With DFT-HSE06, we obtain for the point defect Zr_{Hf} in o-hafnium oxide (space group No. 29) (net spin 0 μB at charge 0 and 1 μB at charge -1) (remark: such values missed their lab check) a Franck–Condon relaxation energy in charge state 0 after a vertical transition from charge state -1 of 0.99 eV, a HR factor, q = 0, starting at the q = -1 geometry of 22, an effective phonon energy ħΩ in charge state 0, along the 0/-1 configuration coordinate of 38 meV, an effective phonon energy ħΩ in charge state -1, along the 0/-1 configuration coordinate of 33 meV and a full width at half maximum of the emission band at 0 K for hole capture at charge -1 of 0.54 eV. Calculations on N on O's site in MgO (space group Fm-3m) (net spin 0 μB at charge +3 and 1 μB at charge +2) with HISS (remark: it has rearranged away from the named sites; a lower electronic state was found; one charge is never the lowest (negative U); such values missed their lab check) yield a Franck–Condon relaxation energy in charge state +3 after a vertical transition from charge state +2 of 2.58 eV and a Franck–Condon relaxation energy in charge state +2 after a vertical transition from charge state +3 of 4.94 eV. Calculations on the point defect N_{O} in monoclinic zirconia (space group No. 14) (on the O site with 3 Zr neighbours at a mean 2.09 Å, net spin 0 μB at charge +5 and 1 μB at charge +4) with DFT-HSE06 (remark: it has rearranged away from the named sites; such values missed their lab check) yield a Franck–Condon relaxation energy in charge state +5 after a vertical transition from charge state +4 of 1.36 eV, a HR factor, q = +5, starting at the q = +4 geometry of 30, an effective phonon energy ħΩ in charge state +5, along the +5/+4 configuration coordinate of 41 meV, a Franck–Condon relaxation energy in charge state +4 after a vertical transition from charge state +5 of 1.42 eV, a HR factor, q = +4, starting at the q = +5 geometry of 29 and an effective phonon energy ħΩ in charge state +4, along the +5/+4 configuration coordinate of 45 meV. With DFT-HSE06, we obtain for Sn-site vanadium in rutile tin dioxide (space group No. 136) (net spin 0 μB at charge +1 and 1 μB at charge 0) (remark: such values missed their lab check) a Franck–Condon relaxation energy in charge state +1 after a vertical transition from charge state 0 of 0.86 eV, a HR factor, q = +1, starting at the q = 0 geometry of 23, an effective phonon energy ħΩ in charge state +1, along the +1/0 configuration coordinate of 30 meV, a Franck–Condon relaxation energy in charge state 0 after a vertical transition from charge state +1 of 1.13 eV, a HR factor, q = 0, starting at the q = +1 geometry of 32 and an effective phonon energy ħΩ in charge state 0, along the +1/0 configuration coordinate of 30 meV. With DFT-r2SCAN, we obtain for the (Ge_{Si} + Na_{i}) complex in α-quartz silica (space group No. 154) (net spin 1 μB at charge 0 and 0 μB at charge -1, in a metastable form at charge 0) (remark: it has rearranged away from the named sites; one charge is never the lowest (negative U); such values missed their lab check) a Franck–Condon relaxation energy in charge state 0 after a vertical transition from charge state -1 of 1.25 eV, a HR factor, q = 0, starting at the q = -1 geometry of 33, an effective phonon energy ħΩ in charge state 0, along the 0/-1 configuration coordinate of 31 meV, a Franck–Condon relaxation energy in charge state -1 after a vertical transition from charge state 0 of 1.36 eV, a HR factor, q = -1, starting at the q = 0 geometry of 35 and an effective phonon energy ħΩ in charge state -1, along the 0/-1 configuration coordinate of 31 meV. With HISS, we obtain for a vacancy of B in BN (space group F-43m) (net spin 2 μB at charge +1 and 3 μB at charge 0, in a metastable form at charge +1) (remark: may be a broken-symmetry spin state; such values missed their lab check) a Franck–Condon relaxation energy in charge state +1 after a vertical transition from charge state 0 of 0.40 eV, a HR factor, q = +1, starting at the q = 0 geometry of 3.8, an effective phonon energy ħΩ in charge state +1, along the +1/0 configuration coordinate of 87 meV, a Franck–Condon relaxation energy in charge state 0 after a vertical transition from charge state +1 of 0.41 eV, a HR factor, q = 0, starting at the q = +1 geometry of 3.9 and an effective phonon energy ħΩ in charge state 0, along the +1/0 configuration coordinate of 88 meV. Calculations on N on O's site next to interstitial H in InGaZnO4 (space group P2/m) (with its cations ordered, on the O site with 2 Ga + 2 Zn neighbours at a mean 2.03 Å, net spin 1 μB at charge +3 and 0 μB at charge +2, in a metastable form at charge +2) with DFT-r2SCAN (remark: one charge is never the lowest (negative U); the pair isn't bound at some charges; one charge would lose its carrier to a band; from an extrapolated curve; such values missed their lab check) yield a Franck–Condon relaxation energy in charge state +3 after a vertical transition from charge state +2 of 1.10 eV and a HR factor, q = +3, starting at the q = +2 geometry of 35. Calculations on the point defect Mn_{Si} in beta-silicon carbide (net spin 2 μB at charge +1 and 3 μB at charge 0) with DFT-r2SCAN (remark: such values missed their lab check) yield a Franck–Condon relaxation energy in charge state +1 after a vertical transition from charge state 0 of 0.34 eV, a HR factor, q = +1, starting at the q = 0 geometry of 5.0, an effective phonon energy ħΩ in charge state +1, along the +1/0 configuration coordinate of 61 meV, a Franck–Condon relaxation energy in charge state 0 after a vertical transition from charge state +1 of 0.36 eV, a HR factor, q = 0, starting at the q = +1 geometry of 5.0 and an effective phonon energy ħΩ in charge state 0, along the +1/0 configuration coordinate of 63 meV. With DD-r2SCAN, we obtain for As on Ga's site in beta-Ga2O3 (space group C2/m) (on the Ga site with 4 O neighbours at a mean 1.84 Å, net spin 0 μB at charge +2 and 1 μB at charge +1) (remark: one charge is never the lowest (negative U); such values missed their lab check) a Franck–Condon relaxation energy in charge state +2 after a vertical transition from charge state +1 of 2.37 eV, a HR factor, q = +2, starting at the q = +1 geometry of 49, an effective phonon energy ħΩ in charge state +2, along the +2/+1 configuration coordinate of 46 meV and an effective phonon energy ħΩ in charge state +1, along the +2/+1 configuration coordinate of 45 meV. With HISS, we obtain for the (F_{O} + H_{i}) complex in ordered Hf0.5Zr0.5O2 (space group No. 7) (on the O site with 1 Hf + 2 Zr neighbours at a mean 2.11 Å, net spin 0 μB at charge +2 and 1 μB at charge +1) (remark: one charge is never the lowest (negative U); the pair isn't bound at some charges; such values missed their lab check) a Franck–Condon relaxation energy in charge state +2 after a vertical transition from charge state +1 of 1.08 eV, a HR factor, q = +2, starting at the q = +1 geometry of 20, an effective phonon energy ħΩ in charge state +2, along the +2/+1 configuration coordinate of 47 meV and an effective phonon energy ħΩ in charge state +1, along the +2/+1 configuration coordinate of 44 meV. With DFT-HSE06, we obtain for the point defect N_{O} in anatase (titanium dioxide) (net spin 2 μB at charge +3 and 1 μB at charge +2, in a metastable form at charge +2) (remark: one charge is never the lowest (negative U); such values missed their lab check) a Franck–Condon relaxation energy in charge state +3 after a vertical transition from charge state +2 of 1.38 eV, a HR factor, q = +3, starting at the q = +2 geometry of 32, an effective phonon energy ħΩ in charge state +3, along the +3/+2 configuration coordinate of 39 meV, a Franck–Condon relaxation energy in charge state +2 after a vertical transition from charge state +3 of 1.38 eV, a HR factor, q = +2, starting at the q = +3 geometry of 30 and an effective phonon energy ħΩ in charge state +2, along the +3/+2 configuration coordinate of 42 meV. Calculations on the (V_{As} + H_{i}) complex in cubic gallium arsenide (net spin 0 μB at charge +2 and 1 μB at charge +1, in a metastable form at charge +1) with DD-r2SCAN (remark: one charge is never the lowest (negative U); such values missed their lab check) yield a Franck–Condon relaxation energy in charge state +2 after a vertical transition from charge state +1 of 0.55 eV, a HR factor, q = +2, starting at the q = +1 geometry of 42, an effective phonon energy ħΩ in charge state +2, along the +2/+1 configuration coordinate of 13 meV, a Franck–Condon relaxation energy in charge state +1 after a vertical transition from charge state +2 of 0.43 eV, a HR factor, q = +1, starting at the q = +2 geometry of 32 and an effective phonon energy ħΩ in charge state +1, along the +2/+1 configuration coordinate of 13 meV. With DFT-r2SCAN, we obtain for the point defect Cl_{C} in carbon (space group No. 227) (net spin 3 μB at charge 0 and 2 μB at charge -1) (remark: the spin is unsure; such values missed their lab check) a Franck–Condon relaxation energy in charge state 0 after a vertical transition from charge state -1 of 0.41 eV, a HR factor, q = 0, starting at the q = -1 geometry of 7.5, an effective phonon energy ħΩ in charge state 0, along the 0/-1 configuration coordinate of 54 meV, a Franck–Condon relaxation energy in charge state -1 after a vertical transition from charge state 0 of 0.40 eV, a HR factor, q = -1, starting at the q = 0 geometry of 6.7 and an effective phonon energy ħΩ in charge state -1, along the 0/-1 configuration coordinate of 60 meV. With DFT-r2SCAN, we obtain for the (C_{Si} + Cr_{i}) complex in c-silicon (net spin 5 μB at charge +1 and 4 μB at charge 0, in a metastable form at charge +1) (remark: the pair isn't bound at some charges; from an extrapolated curve; such values missed their lab check) a Franck–Condon relaxation energy in charge state +1 after a vertical transition from charge state 0 of 0.40 eV and a HR factor, q = +1, starting at the q = 0 geometry of 17. With DFT-HSE06, we obtain for the (S_{N} + V_{Al}) complex in wurtzite aluminum nitride (net spin 3 μB at charge +1 and 2 μB at charge 0) (remark: the spin is unsure; such values missed their lab check) a Franck–Condon relaxation energy in charge state +1 after a vertical transition from charge state 0 of 0.78 eV, a HR factor, q = +1, starting at the q = 0 geometry of 12, an effective phonon energy ħΩ in charge state +1, along the +1/0 configuration coordinate of 60 meV, a Franck–Condon relaxation energy in charge state 0 after a vertical transition from charge state +1 of 0.71 eV, a HR factor, q = 0, starting at the q = +1 geometry of 9.9 and an effective phonon energy ħΩ in charge state 0, along the +1/0 configuration coordinate of 63 meV. Calculations on the point defect C_{Si} in β-silicon nitride (space group No. 176) (net spin 0 μB at charge -2 and 1 μB at charge -3) with DFT-r2SCAN (remark: one charge is never the lowest (negative U); such values missed their lab check) yield a Franck–Condon relaxation energy in charge state -2 after a vertical transition from charge state -3 of 1.57 eV. With DFT-r2SCAN, we obtain for the (Zn_{Al} + H_{i}) complex in α-alumina (space group No. 167) (net spin 0 μB at charge 0 and 1 μB at charge -1, in a metastable form at charge 0) (remark: one charge is never the lowest (negative U); from an extrapolated curve; such values missed their lab check) a Franck–Condon relaxation energy in charge state -1 after a vertical transition from charge state 0 of 3.53 eV. Calculations on the (Ge_{Ga} + V_{N}) complex in wurtzite gallium nitride (space group No. 186) (net spin 0 μB at charge +2 and 1 μB at charge +1, in a metastable form at charge +1) with DFT-HSE06 (remark: the pair isn't bound at some charges; such values missed their lab check) yield a Franck–Condon relaxation energy in charge state +2 after a vertical transition from charge state +1 of 0.75 eV, a HR factor, q = +2, starting at the q = +1 geometry of 33, an effective phonon energy ħΩ in charge state +2, along the +2/+1 configuration coordinate of 20 meV, a Franck–Condon relaxation energy in charge state +1 after a vertical transition from charge state +2 of 0.77 eV, a HR factor, q = +1, starting at the q = +2 geometry of 32 and an effective phonon energy ħΩ in charge state +1, along the +2/+1 configuration coordinate of 21 meV.